Computed values

stannite-type Cu2ZnGeTe4, Ta at the Ge position (TaGe), 1 out of 4; r2SCAN+D3(BJ) (remark: doubtful: the moment doesn't fit the electron count, so bands are partly filled on this k-mesh); net μ_spin per cell: 0.705 μB; max. atomic spin moment m_s: 0.521 μB
Cd6HgSeTe6 in R3m, Sb at the Te position (SbTe) (site 4 of 6), 1 out of 18; Hartree-Fock (remark: doubtful: a missing or small moment may come from starting with too little spin, or none); net μ_spin per cell: 0.000 μB; max. atomic spin moment m_s: 0.000 μB
YSc3In2N6 in C2, Hg at the In position (HgIn) (site 1 of 2), 25% Hg doping; DFT-PBEsol; net μ_spin per cell: 0.991 μB; max. atomic spin moment m_s: 0.155 μB
FeIr3Ag2Rh10 in Pmm2, dopants close together; BEEF-vdW (remark: doubtful); net μ_spin per cell: 3.808 μB
La4Ti3O12 in R-3, In at the Ti position (InTi) (site 2 of 2), 1 out of 6; DFT-PBEsol; net μ_spin per cell: 0.995 μB; max. atomic spin moment m_s: 0.238 μB
MgIn2HfO6 in R3, neutral antisite In on the Hf sublattice (InHf), 40-atom simulation cell; DFT-PBEsol; net μ_spin per cell: 0.999 μB; max. atomic spin moment m_s: 0.110 μB
stannite Cu2CdSiTe4 in I-42m, Br at the Te position (BrTe), 1 out of 16; DFT-PBEsol; net μ_spin per cell: 0.989 μB; max. atomic spin moment m_s: 0.238 μB
CsTlO2 in R-3m, neutral Tl monovacancy (VTl), 28-atom simulation cell; DFT-r2SCAN; net μ_spin per cell: 3 μB; max. atomic spin moment m_s: 0.329 μB
Mn2SCl2 in C2/m, neutral antisite S on the Mn sublattice (SMn), 30-atom simulation cell; r2SCAN+rVV10; net μ_spin per cell: 5 μB; max. atomic spin moment m_s: 4.435 μB
RhTe6Cl3 in R-3c, S substituting for Cl, 1 in 12; r2SCAN+D3(BJ) (remark: doubtful); net μ_spin per cell: 0.500 μB; max. atomic spin moment m_s: 0.080 μB
Rb2NaInF6 in Fm-3m, Mg at the Na position (MgNa), 1 out of 4; DFT-HSE06 (remark: doubtful); net μ_spin per cell: 0.000 μB; max. atomic spin moment m_s: 0.000 μB
SrZrGe2O7 in C2, N at the O position (NO) (site 3 of 4), 1 out of 21; optB88-vdW; net μ_spin per cell: 1 μB; max. atomic spin moment m_s: 0.855 μB
Cu2MnSiS4 in I-42m, Ga substituting for Si, 1 in 5; DFT (LDA); net μ_spin per cell: 24 μB; max. atomic spin moment m_s: 4.579 μB
Ag2BC11F10 in Cm, distant pair; rVV10; net μ_spin per cell: 0.000 μB; max. atomic spin moment m_s: 0.100 μB; binding energy E_b of the defect pair (negative for attraction): -0.023 eV
ilmenite-type zinc metatitanate, vanadium at the Zn position, 12.5% V doping; DFT-r2SCAN; net μ_spin per cell: 3 μB; max. atomic spin moment m_s: 2.107 μB
thortveitite-type indium disilicate, Na at the In position (NaIn), 1 out of 6; DFT-PBEsol; net μ_spin per cell: 1.999 μB; max. atomic spin moment m_s: 0.242 μB